Computed values

| Compound | Space group | Case | Functional | Remark | ∫(ρ↑ − ρ↓) dV over the atom's Voronoi cell [electrons] |
|---|---|---|---|---|---|
| monoclinic HfO2 | P21/c | S on O's site next to interstitial H, charge 0, spin 1/2, on the O site with 3 Hf at a mean 2.08 Å, about C1 symmetry, nucleus: Hf with 6 O at 2.05 to 2.26 Å, 1 H at 2.36 Å and 1 S at 2.57 Å, 2.36 Å from the atom with the most spin | r²SCAN on HSE06 geometries | this charge is never the stable one | 0.000 |